Calculated properties

optB88-vdW//rev-vdW-DF2 run on Al(CH3)F(a) → AlF(a) + CH3(a) on the rhodium (100) surface (remark: this method puts whole depositions too far uphill) finished: reaction energy for separately adsorbed reactants and products = -0.65 eV
r²SCAN+rVV10//rev-vdW-DF2 run on HCO* → CO* + H* on Ir(100) (remark: not checked against measurements) finished: reaction energy for separately adsorbed reactants and products = -0.95 eV
optB88-vdW//rev-vdW-DF2 run on O2 dissociation (O2* → 2 O*) on Ru(0001) with 9.8 preadsorbed CO per nm², cell cross-section 1.02 nm^2 (remark: not checked against measurements) finished: reaction energy for separately adsorbed reactants and products = -3.32 eV
rev-vdW-DF2 run on the reaction Si3H8* → SiH3SiH2SiH2* + H* on Ru/Si-terminated CsCl-type RuSi(110) precovered with 3.1 PF3 per nm², 0.97 nm² cell (remark: not checked against measurements; an adsorbate has partly split; it may split as it lands) finished: reaction energy for separately adsorbed reactants and products = -0.32 eV
optB88-vdW//rev-vdW-DF2 run on surface step AlH2(N(CH3)2)* → AlH(N(CH3)2)* + H* on the Al/Ru-terminated RuAl(110) surface (remark: this method puts whole depositions too far uphill) finished: reaction energy for separately adsorbed reactants and products = 0.07 eV
optB88-vdW//rev-vdW-DF2 run on elementary step SiI2N(CH3)2* → N(CH3)2* + SiI2* over Mo/Si-terminated MoSi2(110) (tetragonal phase) (remark: not checked against measurements; an adsorbate has partly split) finished: reaction energy for separately adsorbed reactants and products = 0.45 eV
rev-vdW-DF2//r²SCAN+rVV10 run on TiN(100) clean surface, reaction AlMe2(OiPr) → AlMe(OiPr)* + Me* (dissociative adsorption), periodic surface cell, 1.16 nm² (remark: not checked against measurements; its electronic state is in doubt) finished: energy of reaction, from isolated reactants to product = -0.55 eV
r²SCAN+rVV10//rev-vdW-DF2 run on reaction Ti(N(CH3)2)2Cl2* → Ti(N(CH3)2)Cl2* + N(CH3)2* on Si-terminated C49-TiSi2(021) (axes a < c < b) (remark: this method puts whole depositions too far uphill) finished: reaction energy for separately adsorbed reactants and products = -0.37 eV